First-principles data

TiCr5P3 (P21/m) by r2SCAN -> magnetic moment 0.00 μB per atom
RbCuCrTe2S (P21/m) by r2SCAN+rVV10 -> states at Fermi level with spin-orbit coupling 0.34 per eV per atom
BaRu3O9 (P21/m), 99Ru Mössbauer spectrum by r2SCAN -> mean isomer shift against Ru metal 0.10 mm/s
Mg8InGa2 (P-1) by r2SCAN -> shear modulus 20.3 GPa, Young's modulus 52.9 GPa, Poisson ratio 0.31, density 3.22 g/cm³, hydrostatic bulk modulus 45.6 GPa, universal anisotropy index 0.07
MnCoP (Pnma) by r2SCAN -> unscreened plasma energy of free electrons 2.14 eV, least unscreened plasma energy over polarisations 2.06 eV, lowest plasmon 22.67 eV, sunlight absorbed by an opaque piece 46 %, daylight through a 10 nm film 21 %, width of hyperbolic range 0.00 eV
Cs2Na3TlI6 (C2/m) by r2SCAN+rVV10 -> band centre from the valence band top (filled shells, I 5p) -1.07 eV
Ga2SBr2 (P21/m) by r2SCAN+rVV10 -> field gradient Vzz (Ga) -16.6 ×10²¹ V/m², field gradient's asymmetry (Ga) 0.34, quadrupole coupling size (Ga) 68.5 MHz, highest NQR line (Ga) 34.9 MHz, field gradient Vzz (S) -13.0 ×10²¹ V/m², field gradient's asymmetry (S) 0.45
C6H10N3O11P2Tb (C2/c) by r2SCAN+rVV10 -> nearest neighbours (O–H) 0.98 Å, nearest neighbours (C–H) 1.09 Å, nearest neighbours (O–N) 1.23 Å, nearest neighbours (C–O) 1.24 Å, nearest neighbours (C–N) 1.33 Å, nearest neighbours (P–O) 1.50 Å